{"compound": "tetragonal Y2Ti2O5S2", "space_group": "I4/mmm", "method": "HSE06 + spin-orbit coupling", "Seebeck coefficient along a at zero doping and T = 900 K [μV/K]": -228}
{"compound": "CoIr2Te6", "space_group": "C2/m", "method": "r²SCAN", "magnon bandwidth [meV]": 256}
{"compound": "BaAgBiTe3", "space_group": "P21/m", "system": "holes", "method": "r2SCAN + spin-orbit coupling", "remark": "The undoped crystal's own electrons and holes change the coefficient by 10 μV/K or more up to 10¹⁸ per cm³ at 300 K, up to 10¹⁹ at 600 K and up to 10²⁰ at 900 K, and the second set's often at heavier doping and lower temperature too. Those values, of which some even have their sign reversed, hang on the gap, and on giving electrons and holes the same relaxation time. r2SCAN usually makes a gap too narrow. HSE06 gives these bands a gap of 0.54 eV", "Seebeck coefficient (1e+21 cm⁻³ doping, 300 K) [μV/K]": 6}
{"compound": "Zr4Pd2O", "space_group": "Fd-3m", "method": "r²SCAN", "magnetic moment [μB/atom]": 0.00}